When FeCoSn4 (I422) is calculated with BEEF-vdW (remark: doubtful), the mixing energy relative to FeSn2 and CoSn2 in the I4/mcm structure is 22.45 meV/atom.